DFT results

Crystal & Space group & Functional & Result \\
\hline
Ca2Pd4BiSb3 & P-4m2 & r2SCAN & number of electrons in occupied 4d states per Pd atom 9.4; band center ε_4d − E$_F$ of occupied Pd states -3.29 eV; number of electrons in occupied 6s states per Bi atom 1.8; band center ε_6s − E$_F$ of occupied Bi states -11.08 eV; number of electrons in occupied 6p states per Bi atom 3.3; band center ε_6p − E$_F$ of occupied Bi states -3.54 eV \\
MnCoNi14 & Amm2 & r2SCAN & number of electrons in occupied 3d states per Mn atom 5.7; band center ε_3d − E$_F$ of occupied Mn states -2.66 eV; number of electrons in occupied 3d states per Co atom 7.7; band center ε_3d − E$_F$ of occupied Co states -2.81 eV; number of electrons in occupied 3d states per Ni atom 8.8; band center ε_3d − E$_F$ of occupied Ni states -2.35 eV \\
orthorhombic intermetallic Sc$_5$Ru$_6$Sn & Cmmm, no. 65 & r2SCAN & number of electrons in occupied 3d states per Sc atom 1.8; band center ε_3d − E$_F$ of occupied Sc states -1.83 eV; number of electrons in occupied 4d states per Ru atom 7.6; band center ε_4d − E$_F$ of occupied Ru states -1.68 eV; number of electrons in occupied 5s states per Sn atom 1.2; band center ε_5s − E$_F$ of occupied Sn states -8.29 eV \\
tetragonal lanthanum gold aluminum germanide (La$_2$Au$_3$Al$_4$Ge) & P-4m2, no. 115 & r2SCAN & number of electrons in occupied 3p states per Al atom 2.2; band center ε_3p − E$_F$ of occupied Al states -3.22 eV; number of electrons in occupied 4s states per Ge atom 1.3; band center ε_4s − E$_F$ of occupied Ge states -8.74 eV; number of electrons in occupied 4p states per Ge atom 2.9; band center ε_4p − E$_F$ of occupied Ge states -3.56 eV \\